First-principles data

a-InGaZnO4 (cooling rate 270 K/ps), O atom (bonded to 1 In and 1 Ga; to 1 In and 2 Ga without the defect; 2.62 Å from the defect) at an O vacancy (charge +2; the missing O was bonded to 2 In and 1 Ga; nearest metals In at 2.6 Å, In at 2.6 Å, Zn at 2.8 Å, In at 2.9 Å and Ga at 3.1 Å)
functional: r²SCAN
remark: such values missed their lab check; a learned potential made the glass
¹⁷O quadrupolar coupling constant C_Q: 4.66 MHz
EFG asymmetry parameter η: 0.68

amorphous In-Ga-Zn-O (In:Ga:Zn = 2:1:2), O atom (neighbours In at 2.07 Å (which has 5 O), Zn at 2.08 Å (4 O), In at 2.17 Å (5 O); 2.79 Å from the defect) at an O vacancy holding one H (charge +1; as H on metal; the missing O was bonded to 3 In and 1 Ga; nearest metals Ga at 1.9 Å, In at 2.2 Å, In at 2.4 Å, In at 2.5 Å and Ga at 3.4 Å)
functional: r²SCAN
remark: such values missed their lab check; a learned potential made the glass
¹⁷O quadrupolar coupling constant C_Q: 5.92 MHz
EFG asymmetry parameter η: 0.29

amorphous In-Ga-Zn-O (In:Ga:Zn = 1:3:2), O atom (bonded to 2 In and 1 Ga; 3.38 Å from the defect) at interstitial H (charge +1; as a hydroxyl; nearest metals Ga at 2.5 Å, Ga at 2.6 Å, In at 2.9 Å, In at 3.3 Å and Zn at 3.5 Å)
functional: HSE06 on r2SCAN geometries
remark: such values missed their lab check; a learned potential made the glass
¹⁷O quadrupolar coupling constant C_Q: 5.05 MHz

amorphous In-Ga-Zn-O (In:Ga:Zn = 3:2:1), O atom (bonded to 2 In, 1 Ga and 1 Zn; 2.69 Å from the defect) at interstitial H (charge +1; as a hydroxyl; nearest metals Ga at 2.4 Å, In at 2.6 Å, In at 2.9 Å, In at 2.9 Å and In at 3.1 Å)
functional: HSE06 on r2SCAN geometries
remark: such values missed their lab check; a learned potential made the glass; includes a lasting rearrangement of the glass; the sign means little, as η is near 1
¹⁷O quadrupolar coupling constant C_Q: -2.61 MHz

amorphous In-Ga-Zn oxide (In:Ga:Zn = 1:4:1), O atom (bonded to 2 Ga and 1 Zn; 2.76 Å from the defect) at an O vacancy holding one H (charge -1; as H on metal; the missing O was bonded to 1 In and 2 Ga; nearest metals Ga at 1.4 Å, In at 1.9 Å, Ga at 2.1 Å, In at 3.4 Å and Ga at 3.5 Å)
functional: LAK on r2SCAN geometries
remark: such values missed their lab check; a learned potential made the glass; metals trap two of the electrons, and in HSE06 such forms are almost never as stable as charge +1
¹⁷O quadrupolar coupling constant C_Q: 5.95 MHz

amorphous In-Ga-Zn-O (In:Ga:Zn = 2:1:1), O atom (bonded to 4 In at 2.14 to 2.21 Å), quenched, defect-free, sample ID 5
functional: HSE06 on r2SCAN geometries
remark: such values missed their lab check; a learned potential made the glass
¹⁷O quadrupolar coupling constant C_Q: 1.80 MHz

amorphous In-Ga-Zn-O (In:Ga:Zn = 5:1:3), O atom (bonded to 2 In and 2 Zn at 1.92 to 2.31 Å), quenched, defect-free, sample ID 3
functional: r²SCAN
remark: such values missed their lab check; a learned potential made the glass; the sign means little, as η is near 1
¹⁷O quadrupolar coupling constant C_Q: -3.01 MHz
EFG asymmetry parameter η: 1

amorphous Ga-Zn-O with Ga:Zn = 1:5, O atom (neighbours Zn at 1.81 Å (which has 3 O), Zn at 1.98 Å (4 O), Zn at 2.01 Å (4 O); 3.54 Å from the defect) at interstitial H (charge -1; as H on metal; nearest metals Zn at 1.6 Å, Zn at 1.8 Å, Zn at 2.6 Å, Ga at 2.9 Å and Zn at 3.2 Å)
functional: HSE06 on r2SCAN geometries
remark: such values missed their lab check; a learned potential made the glass; usually not the lowest form at this charge; the sign means little, as η is near 1
¹⁷O quadrupolar coupling constant C_Q: 3.34 MHz
EFG asymmetry parameter η: 0.92

amorphous In-Ga-Zn-O (In:Ga:Zn = 1:2:1), O atom (bonded to 1 In, 1 Ga and 2 Zn at 1.85 to 2.18 Å), quenched, defect-free, sample ID 4
functional: HSE06 on r2SCAN geometries
remark: such values missed their lab check; a learned potential made the glass
¹⁷O quadrupolar coupling constant C_Q: -1.99 MHz

Ga2O3 (amorphous), O atom (bonded to 3 Ga at 1.87 to 1.90 Å), quenched, defect-free, sample ID 2
functional: HSE06 on r2SCAN geometries
remark: such values missed their lab check; a learned potential made the glass
¹⁷O quadrupolar coupling constant C_Q: 5.83 MHz

amorphous In-Ga-O with In:Ga = 2:1, O atom (bonded to 3 In and 1 Ga; 2.63 Å from the defect) at interstitial H (charge +1; as a hydroxyl; nearest metals Ga at 2.5 Å, Ga at 2.6 Å, Ga at 2.6 Å, In at 2.8 Å and In at 2.9 Å)
functional: HSE06 on r2SCAN geometries
remark: such values missed their lab check; a learned potential made the glass
¹⁷O quadrupolar coupling constant C_Q: -1.75 MHz

In2O3 (amorphous), O atom (bonded to 3 In; 3.81 Å from the defect) at interstitial H (charge +1; as a hydroxyl; nearest metals In at 2.7 Å, In at 2.8 Å, In at 3.1 Å, In at 3.2 Å and In at 3.2 Å)
functional: r²SCAN
remark: such values missed their lab check; a learned potential made the glass; includes a lasting rearrangement of the glass
¹⁷O quadrupolar coupling constant C_Q: 5.31 MHz
EFG asymmetry parameter η: 0.44